First-principles data

We ran r2SCAN+U on AgCu3O2 (R-3m) and found that its calculated least direct gap is 0.99 eV.

When PbLa4Ti4O15 (P-3c1) is calculated with DFT-PBEsol, the calculated least direct gap is 2.62 eV.